DFT results

When the etch step (*Si)2(*SiBr)SiBr + HBr(g) → (*Si)2SiBr2 + *SiHBr (HBr breaking the Si-Si dimer bond) on Si(100)-(2×1) slab fully Br-capped at the dimers, one Br per dimer atom (1.18 nm² slab cell) is calculated with transition-state theory on RPBE//r2SCAN+rVV10 (remark: r2SCAN+rVV10 missed its lab check on barriers), the log10 of the rate of crossing the barrier in s⁻¹ (from the gas at 1 Torr, per free site, 25 °C) is -43.7, the log10 of the rate of crossing the barrier in s⁻¹ (from the gas at 1 Torr, per free site, 250 °C) is -23.9 and the log10 of the rate of crossing the barrier in s⁻¹ (from the gas at 1 Torr, per free site, 600 °C) is -13.2. We ran transition-state theory on HSE06-D3(BJ)//r2SCAN+rVV10 with a CCSD(T) cluster correction on the etch step (*O)3Si(CH3) + H2O(g) → (*O)2Si(CH3)(OH) + *OH (H2O breaking the Si-O back bond) on non-crystalline SiO2 carrying 4.1 Si-CH3 moieties per nm² (scission of the 1.66 Å bond at the Si with starting bonds Si-O 1.61, 1.64, 1.66 Å and Si-C 1.84 Å, in-plane cell area 1.45 nm²) (remark: r2SCAN+rVV10 missed its lab check on barriers; may include the release of crowding strain; one patch of a glass that a learned potential made; one site of one small amorphous model) and found that its log10 of the rate of crossing the barrier in s⁻¹ (from the gas at 1 Torr, per free site, 25 °C) is -20.7, its log10 of the rate of crossing the barrier in s⁻¹ (from the gas at 1 Torr, per free site, 250 °C) is -10.8, its log10 of the rate of crossing the barrier in s⁻¹ (from the gas at 1 Torr, per free site, 600 °C) is -5.3, its log10 of the rate constant of crossing the barrier in s⁻¹ (from the adsorbed state, 25 °C) is -17.0, its log10 of the rate constant of crossing the barrier in s⁻¹ (from the adsorbed state, 250 °C) is -4.7 and its log10 of the rate constant of crossing the barrier in s⁻¹ (from the adsorbed state, 600 °C) is 1.8.